scheelite-type KIO4 / PBE0 (remark: of the electrons alone, at long wavelengths) / refr. index 1.57 / double refraction 0.0224; vs lab value: refractive index = 1.63 (at 589 nm)
zinc blende CuCl, using r2SCAN+D4 cell and atomic positions / r2SCAN (remark: of the electrons alone, at long wavelengths) / refr. index 2.13 / double refraction 0.000; vs lab value: refractive index = 1.97 (nantokite)